Ru3Pt2Ni (P4/mmm) (+1.5% biaxial strain in the (100) plane, other dimensions held) was studied in HSE, where its density of states within about 0.2 eV of the Fermi energy equals 0.924 states/eV per atom, its strain energy per atom equals 12.69 meV/atom and its mean in-plane stress (negative in compression) equals 9.559 GPa. RbO$_{2}$Cl (C2/c) was studied in DD-r2SCANH, where its calculated min. direct gap equals 7.774 eV. La$_{2}$InS$_{4}$Cl (C2/m) was studied in r2SCAN+D3(BJ)-ATM, where its reciprocal of the direction-averaged inverse hole effective mass equals 0.575 mₑ. MgCd2BeS4 (Pm) was studied in SevenNet-0 (machine-learned potential), where its E$_{form}$ equals -0.85 eV/atom. Within GGA-PBEsol, Na2SrAsF (P4/mmm) is found to have a VRH shear modulus G of 30.27 GPa, a Young's modulus (Voigt–Reuss–Hill average) of 72.74 GPa, a C11 of 92.85 GPa, a C12 of 19.55 GPa and a C13 of 14.33 GPa. Within DD-r2SCANH, BaSr$_{2}$O$_{3}$ (Immm) is found to have a calculated band gap E$_{g}$ of 4.87 eV. Within PET-MAD-S 1.6+D3(BJ) (machine-learned potential), Zn3PI3 (Pm) is found to have a V/N of 29.0 Å³ per atom. SnGe (P6$_{3}$mc) was studied in GGA-PBEsol, where its V/N equals 28.6 Å³ per atom.